crystal	space group	case	theory	remark	result
monoclinic hafnia	No. 14	pair made of C on the O site and Sn on the Hf site	DFT (r2SCAN)	the host may rearrange around C_O–Sn_Hf(+6); C_O–Sn_Hf(+6) may not be converged	(6+/4+) transition level above the valence band 0.75 eV
Sr₂TeF₂	No. 139	vacancy on the Sr sublattice, under the most favorable growth conditions for the defect	r2SCAN with HSE06 band edges	further charges may be stable	defect formation energy ΔH_D,q (q = -1, E_F = E_V) 1.86 eV; defect formation energy ΔH_D,q (q = -2, E_F = E_V) 2.68 eV
ScV₃O₉(10-1) surface	No. 15	terminated by a half-occupied layer of O, with VO, O and O beneath	DFT (r2SCAN)	-	surface energy 0.65 J/m²
bismuth(III) telluride	No. 12	-	r2SCAN+rVV10 with HSE06 band edges	-	n-type Fermi-level limit below the conduction band edge -0.09 eV
zinc-blende cadmium telluride	-	pair made of As on the Te site and a vacancy on the Cd sublattice	DFT (r2SCAN)	As_Te–v_Cd can rearrange into a lower defect	binding energy of the complex ((As_Te-V_Cd)′′ formed from As_Te′ + V_Cd′, > 0 is attractive) -0.02 eV
ordered Ga₀.₇₅Al₀.₂₅N(010) surface	No. 6	GaAlN₂-terminated, with Ga₂N₂ beneath, from the bulk band edges	hybrid DFT (HSE06)	-	ionization potential (IP) 6.44 eV
ordered In₀.₂Ga₀.₈Sb	No. 160	(Ga_In + In_Ga) defect complex, charge: 0	r2SCAN+rVV10	-	swap energy ΔE_swap for two nearby atoms -0.18 eV
BaTiO3	Amm2	interstitial H	hybrid DFT (HSE06)	further charges may be stable; By its imaginary polar vibration the perfect crystal would distort at 0 K, and these numbers are for the undistorted form	photoluminescence linewidth at 300 K for recombination of a valence-band hole with the defect in charge state 0 0.72 eV